Calculations on gaseous CaCl (name: calcium monochloride) with ωB97M-V//ωB97X-D3(BJ) yield a Ca 4s AO contribution to the ionized MO (vertical ionization) of 85 %, a contribution from outside the free atoms' occupied shells to the orbital emptied by vertical ionisation of 10 % and a hole-orbital RMS radius (vertical ionisation) of 2.2 Å.